Computed values

Compound, Space group, System, Theory, Vacuum work function [eV]
tetragonal RuIr8, I4/mmm, "(110) slab, 22.9 Å thin film", r²SCAN, 5.55
rhombohedral V3Mo3Si2, R32, "(10-10) slab, 9.7 Å thin film", HSE06, 4.13